DFT results

* tetragonal O7 S3 Si2 Tb4 [I4₁/amd]: r2SCAN hole effective mass in the ab plane 6.3 m_0, m*h,∥c 3.6 m_0
* hexagonal Co1 Nb1 Zn1 [P6̄2m]: r2SCAN magnetization M 0.03 μB/atom
* orthorhombic Nd1 Rh1 Si2 [Cmcm]: r2SCAN average QTAIM atomic volume of Nd 19.3 Å3, average QTAIM atomic volume of Rh 20.8 Å3, average QTAIM atomic volume of Si 17.2 Å3
* rhombohedral C4 Cd3 O12 Pb1 [R32]: r2SCAN electron effective mass in the ab plane 3.1 m_0, electron effective mass along c 5.5 m_0
* hexagonal Al2 Th1 [P6/mmm]: r2SCAN average QTAIM atomic volume of Th 26.2 Å3, average QTAIM atomic volume of Al 22.1 Å3
* Sr2Pt2Cu [Immm]: r2SCAN average QTAIM atomic volume of Sr 18.9 Å3, average QTAIM atomic volume of Pt 28.2 Å3, average QTAIM atomic volume of Cu 19.3 Å3
* BaCa2Ga2Al3 [P63/mmc]: r2SCAN size of the Ca NMR quadrupolar coupling CQ 0.064 MHz, highest ν_NQR(Ca) 0.014 MHz, Vzz(Ga) -2.97 ×10²¹ V/m², gallium electric field gradient (EFG) asymmetry parameter 0.00, size of the Ga NMR quadrupolar coupling CQ 12.3 MHz, highest ν_NQR(Ga) 6.13 MHz
* orthorhombic Cr1 P2 V1 [Pmc2₁]: r2SCAN formation energy from the elements -0.74 eV atom⁻¹
* Y2InGa [P4/mmm]: r2SCAN spectral reflectance R(λ) at 450 nm 57 %, spectral reflectance R(λ) at 550 nm 54 %, spectral reflectance R(λ) at 633 nm 55 %, spectral reflectance R(λ) at 650 nm 55 %
* rhombohedral B36 C1 Li3 Si9 [R3m]: r2SCAN real part of the dielectric function at 633 nm 4.8, optical dielectric constant (imaginary part, 633 nm) 1.9
* orthorhombic Ba1 Br8 Pb2 Sr1 [Pmmm]: r2SCAN+rVV10 average QTAIM atomic volume of Ba 26.9 Å3, average QTAIM atomic volume of Sr 19.7 Å3, average QTAIM atomic volume of Pb 25.2 Å3, average QTAIM atomic volume of Br 37.1 Å3
* cubic Fe2 Re3 [P4₁32]: r2SCAN Re 5d PDOS per atom integrated over occupied states 6.0, occupied Re 5d band center relative to the Fermi level -3.45 eV, Fe 3d PDOS per atom integrated over occupied states 6.7, occupied Fe 3d band center relative to the Fermi level -2.77 eV
* Na2HgMnI6 [R3]: r2SCAN+U+rVV10 average QTAIM atomic volume of Na 9.7 Å3, average QTAIM atomic volume of Hg 23.1 Å3, average QTAIM atomic volume of Mn 13.9 Å3, average QTAIM atomic volume of I 49.4 Å3
* RaCm2F8 [C2/m]: HSE06 theoretical band gap 6.98 eV
* monoclinic In1 N1 Zr3 [C2/m]: r2SCAN average Zr Bader charge 0.94 e, average In Bader charge -0.88 e, average N Bader charge -1.93 e
* orthorhombic Co1 Ir1 [Pnma]: r2SCAN ωp 4.46 eV, Fermi velocity vF (rms) 2.92 ×10⁵ m/s, electrical resistivity times electron MFP 8.13 ×10⁻¹⁶ Ω m², min. plasma freq. 4.35 eV, max. plasma freq. 4.60 eV, ρλ product along the best axis 7.41 ×10⁻¹⁶ Ω m²